monoclinic C2 O4 Ta1 (space group C2/m, monoclinic) was studied in r2SCAN+rVV10, where its density equals 4.33 g/cm^3 and its crystal binding energy relative to isolated atoms equals 6.74 eV/atom.
Within DFT-r2SCAN, SrLuTcH6 (space group P3m1) is found to have a density of 5.91 g/cm^3, a formation energy with respect to competing phases of 76 meV atom⁻¹ and a crystal binding energy relative to isolated atoms of 3.45 eV/atom.
cubic Ba2 Pt1 Te1 (space group Fm-3m, cubic) was studied in r2SCAN+rVV10, where its density equals 7.63 g/cm^3, its formation energy with respect to competing phases equals 201 meV atom⁻¹ and its crystal binding energy relative to isolated atoms equals 4.55 eV/atom.
Within r2SCAN+rVV10, monoclinic Nb1 O4 Sb1 (space group Cc, monoclinic) is found to have a density of 5.71 g/cm^3 and a crystal binding energy relative to isolated atoms of 5.84 eV/atom. In experiments on Nb1 O4 Sb1 (stibiocolumbite, Pna21), the density is 5.68 g/cm³ (calculated from unit cell, X-ray).
Within DFT-PBEsol, monoclinic Bi2 O6 Pd1 Zn1 (space group P2_1/c, monoclinic) is found to have a density of 9.28 g/cm^3.
orthorhombic Cs2 O4 W1 (space group Pnma, orthorhombic) was studied in DFT-r2SCAN, where its density equals 5.19 g/cm^3, its formation energy with respect to competing phases equals -139 meV atom⁻¹ and its crystal binding energy relative to isolated atoms equals 5.33 eV/atom.
Within DFT-r2SCAN, tetragonal Cl1 F2 Li3 (space group I4/mmm, tetragonal) is found to have a density of 2.29 g/cm^3, a formation energy with respect to competing phases of 38 meV atom⁻¹ and a crystal binding energy relative to isolated atoms of 4.06 eV/atom.
ScPtAs (space group F-43m) was studied in DFT-r2SCAN, where its density equals 9.21 g/cm^3, its formation energy with respect to competing phases equals 303 meV atom⁻¹, its crystal binding energy relative to isolated atoms equals 5.16 eV/atom and its DOS at E_F equals 0.03 per eV per atom.
orthorhombic Cs1 O10 Sn2 Ta3 (space group Amm2, orthorhombic) was studied in DFT-PBE, where its density equals 7.10 g/cm^3 and its crystal binding energy relative to isolated atoms equals 6.27 eV/atom.
Within DFT-r2SCAN, cubic Al1 Au1 Zr1 (space group F-43m, cubic) is found to have a density of 8.40 g/cm^3, a formation energy with respect to competing phases of 24 meV atom⁻¹ and a crystal binding energy relative to isolated atoms of 4.90 eV/atom.
monoclinic Bi2 Li4 O5 (space group P2/c, monoclinic) was studied in DFT-r2SCAN, where its density equals 6.23 g/cm^3 and its crystal binding energy relative to isolated atoms equals 3.96 eV/atom.
Within DFT-PBEsol, tetragonal Cd3 Li1 (space group I4/mmm, tetragonal) is found to have a density of 7.52 g/cm^3 and a DOS at E_F of 0.25 per eV per atom.
Within vdW-DF-cx, rhombohedral Pb1 S2 Sr1 (space group R-3m, rhombohedral) is found to have a density of 5.61 g/cm^3.
orthorhombic Ge1 La1 Li1 Se4 (space group Ama2, orthorhombic) was studied in r2SCAN+rVV10, where its density equals 4.98 g/cm^3, its formation energy with respect to competing phases equals 1 meV atom⁻¹ and its crystal binding energy relative to isolated atoms equals 4.28 eV/atom.
Within DFT-r2SCAN, ScVB4 (space group P6/mmm) is found to have a density of 4.38 g/cm^3, a formation energy with respect to competing phases of 26 meV atom⁻¹, a crystal binding energy relative to isolated atoms of 6.44 eV/atom and a DOS at E_F of 0.19 per eV per atom.
tetragonal Mo1 P1 V2 (space group P4_2/mmc, tetragonal) was studied in DFT-r2SCAN, where its density equals 7.36 g/cm^3, its formation energy with respect to competing phases equals 92 meV atom⁻¹, its crystal binding energy relative to isolated atoms equals 5.15 eV/atom and its DOS at E_F equals 0.52 per eV per atom.
cubic Cu1 Zr1 (space group Pm-3m, cubic) was studied in DFT-r2SCAN, where its density equals 7.40 g/cm^3, its crystal binding energy relative to isolated atoms equals 4.90 eV/atom and its DOS at E_F equals 0.51 per eV per atom. In experiments on Cu1 Zr1 (amorphous, metallic glass), the density is 7.33 g/cm³.
orthorhombic Cu1 Rb1 Se4 Y2 (space group Cmcm, orthorhombic) was studied in r2SCAN+rVV10, where its density equals 5.15 g/cm^3, its formation energy with respect to competing phases equals -23 meV atom⁻¹ and its crystal binding energy relative to isolated atoms equals 4.82 eV/atom.
orthorhombic Ga2 Hf1 (space group Imma, orthorhombic) was studied in DFT-r2SCAN, where its density equals 10.34 g/cm^3, its formation energy with respect to competing phases equals 6 meV atom⁻¹, its crystal binding energy relative to isolated atoms equals 4.51 eV/atom and its DOS at E_F equals 0.18 per eV per atom.
monoclinic Ca1 Co1 Cu1 O6 Sm1 (space group Cm, monoclinic) was studied in DFT-r2SCAN, where its density equals 6.40 g/cm^3 and its formation energy with respect to competing phases equals 52 meV atom⁻¹.
Within DFT-r2SCAN, rhombohedral La1 Pt1 (space group R-3, rhombohedral) (treated as non-magnetic) is found to have a density of 10.69 g/cm^3, a crystal binding energy relative to isolated atoms of 5.99 eV/atom and a DOS at E_F of 0.543 per eV per atom.
Within DFT-r2SCAN, hexagonal P1 Tc1 (space group P-6m2, hexagonal) is found to have a density of 7.66 g/cm^3, a formation energy with respect to competing phases of 88 meV atom⁻¹, a crystal binding energy relative to isolated atoms of 5.37 eV/atom and a DOS at E_F of 0.45 per eV per atom.
Within r2SCAN+rVV10, orthorhombic Cd1 Cs2 Ge4 (space group Imm2, orthorhombic) is found to have a density of 4.06 g/cm^3 and a crystal binding energy relative to isolated atoms of 2.89 eV/atom.
orthorhombic LiBr·H2O (space group Pmma, orthorhombic) was studied in r2SCAN+rVV10, where its density equals 2.79 g/cm^3, its formation energy with respect to competing phases equals -7 meV atom⁻¹ and its crystal binding energy relative to isolated atoms equals 3.49 eV/atom. In the lab, LiBr(H2O) (phase not stated) shows a density of 2.51 g/cm³.